formula  functional  remark  energy change on adsorbing an isolated atom on the surface (negative if bound) [eV]
single Cu adatom on Ru(0001) with 0.25 ML Si substituted into the top layer  r2SCAN+rVV10  this method missed its lab check on metal adatoms; the slab's magnetism may be an artefact; the added element's arrangement is assumed  -3.349
isolated Ru adatom on Cu(111) under 3% biaxial tensile strain  r2SCAN+rVV10  this method missed its lab check on metal adatoms  -3.450